Simulation summary

1. the aqueous cleavage of the Si-Cl bond of SiH3-Cl by HF2⁻, 3 further explicit waters, etchant at 1 mol/L, associative path: DLPNO-CCSD(T)/CBS//B3LYP-D4 plus ωB97M-V/SMD solvation (remark: this method missed its lab check; no saddle was found, so a constrained structure stands in for it) relative Gibbs energy of TS1 (Si-F formation, 25 °C, separated reactants taken as zero) 26.3 kJ/mol, Gibbs free energy of TS2 (Si–Cl bond cleavage) relative to the separated reactants at 25 °C -7.5 kJ/mol
2. aqueous-phase Si–N bond breaking by H2SO4 in silicon nitride modeled by the Si(OH)3-NH2 cluster, 1 M pre-complexed etchant, +3 explicit H2O, associative route: LC-ωPBE-D3(BJ)/SMD//B3LYP-D4 (remark: this method missed its lab check; in ωB97M-V/SMD it lies below a neighboring minimum, so is no barrier from that side) ΔG_TS1 referenced to the separate reactants (Si–O bond making and H transfer, T = 25 °C) -19.4 kJ/mol
3. Si–Ge bond oxidation in SiH2(OH)-Ge(SiH3)3 (SiGe cluster model) by aqueous H2O2, 3 additional explicit water molecules, 1 M etchant, stepwise oxidation: ωB97M-V/C-PCM//B3LYP-D4 (remark: this method missed its lab check; in ωB97M-V/SMD it lies below a neighboring minimum, so is no barrier from that side) ΔG_TS1 referenced to the separate reactants (Si–O bond making and H transfer, T = 25 °C) 73.3 kJ/mol, TS2 free energy vs. free reactants (2 H transfers, 25 °C) 80.9 kJ/mol
4. Si-Si scission by F⁻(aq) (Si model cluster: Si(OH)F2-SiH3), associative attack at 1 molar etchant, with 3 more water molecules included explicitly: ωB97M-V/C-PCM//B3LYP-D4 (remark: this method missed its lab check; in ωB97M-V/SMD it lies below a neighboring minimum, so is no barrier from that side) relative Gibbs energy of TS1 (Si-F formation, 25 °C, separated reactants taken as zero) 11.8 kJ/mol
5. Si-H cleavage reaction between F⁻(aq) and the Si(GeH3)2F-H cluster model of SiGe, associative attack at 1 molar etchant, with 3 more water molecules included explicitly: LC-ωPBE-D3(BJ)/SMD//B3LYP-D4 (remark: this method missed its lab check; no saddle was found, so a constrained structure stands in for it) relative Gibbs energy of TS1 (Si-F formation, 25 °C, separated reactants taken as zero) 33.1 kJ/mol
6. aqueous Ge-H bond breaking on germanium (GeH(GeH3)2-H cluster) with NH3 as the etching species, 3 more waters included explicitly, 1 mol dm⁻³ etchant, proceeds directly with no adduct: ωB97M-V/SMD//B3LYP-D4 (remark: this method missed its lab check; no saddle was found, so a constrained structure stands in for it) G_rel of the first TS (Ge-N forming, Ge-H breaking) at 25 °C, referenced to the free reactants 172.3 kJ/mol
7. the aqueous cleavage of the Ge-Si bond of Ge(OH)3-SiH3 (a cluster model of SiGe) by HF, 3 further explicit waters, etchant at 1 mol/L, associative path: ωB97M-V/C-PCM//B3LYP-D4 (remark: this method missed its lab check; in ωB97M-V/SMD it lies below a neighboring minimum, so is no barrier from that side) ΔG_TS1 vs. isolated reactants (Ge–F bond making plus 2 H transfers, T = 25 °C) 44.4 kJ/mol, Gibbs free energy of TS2 (Ge–Si bond cleavage) relative to the separated reactants at 25 °C 173.2 kJ/mol, G(TS3, 2 H transfers) − ΣG(isolated reactants) at 25 °C 178.1 kJ/mol
8. rupture of the Ge–Si bond of Ge(SiH3)(OH)2-SiH3 (a molecular model of SiGe) in water on attack by HO2⁻ (whose O–O linkage stays intact), associative attack at 1 molar etchant, with 3 more water molecules included explicitly: ωB97M-V/SMD//B3LYP-D4 (remark: this method missed its lab check; no saddle was found, so a constrained structure stands in for it) relative Gibbs energy of TS1 (Ge-O formation, 25 °C, separated reactants taken as zero) 25.7 kJ/mol